Computed values

Calculations on a neutral native boron interstitial in rhombohedral tungsten boride (WB<sub>2</sub>) (R-3m) (in the boron-rich limit, using a cell of 36 atoms) with PBEsol yield a formation energy of 1.46 eV.
Calculations on a neutral ruthenium vacancy in tetragonal Ru<sub>2</sub>CuZn<sub>9</sub> intermetallic (P4/mmm) (vs. pure elements, 48 atoms/cell) with MACE-MPA-0 (machine-learned potential) yield a formation energy of 0.58 eV.
Calculations on a neutral selenium antisite on the gallium site (next to 1 Ga and 3 Se) in rhombohedral Ga<sub>2</sub>SeS (R3m) (vs. pure elements, 28 atoms/cell) with r2SCAN+D3(BJ) yield a formation energy of 3.27 eV.
With r2SCAN, we obtain for a neutral selenium antisite on the sulfur site (site 2 of 5) in rhombohedral HgZn<sub>6</sub>S<sub>5</sub>Se<sub>2</sub> (R3m) (vs. pure elements, 42 atoms/cell) a formation energy of 0.29 eV.
Calculations on a neutral Ag-on-Y antisite (site 2 of 3) in CaY3Ag4 (P4/mmm) (32-atom cell, from the pure elements) with LDA (remark: doubtful: it includes the strain energy of another functional's geometry) yield a formation energy of 1.37 eV.
With OFR2, we obtain for a neutral native lead interstitial in monoclinic Pb<sub>2</sub>Ti<sub>4</sub>O<sub>9</sub>F<sub>2</sub> (C2/m) (vs. pure elements, 34 atoms/cell) (remark: doubtful: it includes the strain energy of another functional's geometry) a formation energy of 4.75 eV.
Calculations on a neutral bismuth antisite on the gold site (site 2 of 4) in monoclinic Au<sub>8</sub>Cu<sub>4</sub>Bi intermetallic (C2/m) (vs. pure elements, 26 atoms/cell) with HSE06 (remark: doubtful: it includes the strain energy of another functional's geometry) yield a formation energy of 0.28 eV.
With PBEsol, we obtain for a neutral interstitial hydrogen atom in monoclinic cesium barium tin telluride (Cs<sub>2</sub>BaSn<sub>2</sub>Te<sub>4</sub>) (C2/m) (vs. pure elements, 27 atoms/cell) a formation energy of 1.00 eV.
With PBEsol, we obtain for a neutral Ti-on-V antisite in Ti2VO6 (P42/mnm) (36-atom cell, from the pure elements) a formation energy of -2.24 eV.
With HSE06, we obtain for a neutral interstitial carbon atom in tetragonal Y<sub>2</sub>PdAg intermetallic (P4/mmm) (vs. pure elements, 32 atoms/cell) (remark: doubtful: it includes the strain energy of another functional's geometry) a formation energy of 0.35 eV.
Calculations on a neutral Ir vacancy (site 2 of 4) in Y3ZrIr8 (Cm) (36-atom cell, from the pure elements) with r2SCAN+SOC (remark: doubtful: it includes the strain energy of another functional's geometry) yield a formation energy of 2.34 eV.
With r2SCAN+D3(BJ)-ATM, we obtain for a neutral S vacancy (site 3 of 4) in Cd6ZnS7 (I-4m2) (28-atom cell, from the pure elements) a formation energy of 3.01 eV.
With PBEsol, we obtain for a neutral native barium interstitial in rhombohedral barium palladium gold silicide (Ba<sub>2</sub>PdAu<sub>6</sub>Si) (R-3m) (vs. pure elements, 30 atoms/cell) a formation energy of 0.11 eV.
With AM05, we obtain for a neutral rhodium vacancy in tetragonal NbRhPtPd intermetallic (I-4m2) (vs. pure elements, 32 atoms/cell) (remark: doubtful: it includes the strain energy of another functional's geometry) a formation energy of 2.49 eV.
With PET-MAD-S 1.6 (machine-learned potential), we obtain for a neutral interstitial lithium atom in hexagonal Sc<sub>2</sub>AsSb (P6<sub>3</sub>/mmc) (vs. pure elements, 32 atoms/cell) a formation energy of -0.43 eV.
Calculations on a neutral Fe-on-S antisite in NaFeS2O8 (C2/m) (36-atom cell, from the pure elements) with LDA (remark: not the ground state; doubtful: it includes the strain energy of another functional's geometry) yield a formation energy of 3.18 eV.
With SCAN, we obtain for a neutral calcium antisite on the tin site (8-fold site) in tetragonal CaMg<sub>4</sub>Sn<sub>3</sub> intermetallic (P4/mmm) (vs. pure elements, 32 atoms/cell) (remark: doubtful: it includes the strain energy of another functional's geometry) a formation energy of 3.50 eV.
With PBEsol, we obtain for Na(i)^0 in Na2UTe2O10 (C2/m) (30-atom supercell, referenced to the pure elements) a formation energy of -2.20 eV.
With r2SCAN, we obtain for a neutral hafnium antisite on the tantalum site (site 2 of 3) in trigonal hafnium tantalum carbide (HfTa<sub>5</sub>C<sub>6</sub>) (P-3m1) (vs. pure elements, 48 atoms/cell) (remark: doubtful) a formation energy of -0.97 eV.
With HSE06, we obtain for a neutral strontium vacancy (next to 12 Al and 4 Sr) in trigonal Sr<sub>3</sub>CaAl<sub>8</sub> intermetallic (P3m1) (vs. pure elements, 36 atoms/cell) (remark: doubtful: it includes the strain energy of another functional's geometry) a formation energy of 1.79 eV.
With r2SCAN+D3(BJ), we obtain for a neutral oxygen vacancy in rhombohedral Ti<sub>8</sub>C<sub>4</sub>NO<sub>3</sub> (R-3m) (vs. pure elements, 32 atoms/cell) (remark: doubtful: it includes the strain energy of another functional's geometry) a formation energy of 5.14 eV.
Calculations on a neutral titanium vacancy in hexagonal titanium iridium germanide (TiIrGe) (P-62c) (vs. pure elements, 36 atoms/cell) with SCAN (remark: doubtful: it includes the strain energy of another functional's geometry) yield a formation energy of 3.78 eV.
Calculations on a neutral Se vacancy (site 3 of 5) in HfSn3S3Se5 (P3m1) (36-atom cell, from the pure elements) with r2SCAN+D3(BJ) (remark: doubtful: it includes the strain energy of another functional's geometry) yield a formation energy of 1.51 eV.
Calculations on a neutral Li interstitial in In3GaAl4N8 (P3m1) (48-atom cell, from the pure elements) with HSE06 (remark: doubtful: it includes the strain energy of another functional's geometry) yield a formation energy of 1.90 eV.
With r2SCAN+rVV10, we obtain for a neutral copper vacancy in monoclinic hafnium titanium copper silicide (Hf<sub>2</sub>TiCu<sub>4</sub>Si<sub>4</sub>) (C2/m) (vs. pure elements, 33 atoms/cell) (remark: doubtful: it includes the strain energy of another functional's geometry) a formation energy of 0.70 eV.
Calculations on a neutral Ta vacancy in TaPt4 (C2/m) (30-atom cell, Pt-rich) with r2SCAN yield a formation energy of 1.50 eV.
With PBEsol, we obtain for a neutral Li interstitial in PbCd5S3Se3 (Cm) (36-atom cell, from the pure elements) (remark: doubtful: it includes the strain energy of another functional's geometry) a formation energy of -0.63 eV.
Calculations on a neutral aluminum vacancy (next to 2 As and 2 P) in monoclinic Al<sub>2</sub>B<sub>4</sub>PAs<sub>5</sub> (Cm) (vs. pure elements, 36 atoms/cell) with PBEsol yield a formation energy of 0.96 eV.
Calculations on a neutral nitrogen vacancy in hexagonal CoCN<sub>2</sub> (P6<sub>3</sub>/mmc) (vs. pure elements, 32 atoms/cell) with r2SCAN yield a formation energy of 0.11 eV.
With r2SCAN, we obtain for a neutral arsenic antisite on the selenium site (site 1 of 2) in monoclinic Y<sub>4</sub>SbAsSe<sub>2</sub> (P2/m) (vs. pure elements, 32 atoms/cell) a formation energy of 0.40 eV.
With HSE06, we obtain for a neutral interstitial hydrogen atom in orthorhombic Ti<sub>2</sub>Si<sub>3</sub>C<sub>5</sub> (Imm2) (vs. pure elements, 50 atoms/cell) (remark: doubtful: it includes the strain energy of another functional's geometry) a formation energy of 0.65 eV.
With r2SCAN, we obtain for a neutral aluminum antisite on the phosphorus site (next to 1 Al and 3 In) in monoclinic In<sub>2</sub>Al<sub>5</sub>P<sub>3</sub>Sb<sub>4</sub> (Cm) (vs. pure elements, 42 atoms/cell) a formation energy of 2.84 eV.